We ran GGA-PBEsol on MgCd2MnS4 (space group Pm, no. 6) and found that its hole effective mass mh* harmonically averaged over directions is 0.506 m0, its VRH shear modulus G is 16.67 GPa, its VRH-averaged elastic modulus E is 45.83 GPa and its maximum site-projected spin moment is 4.235 Bohr magnetons.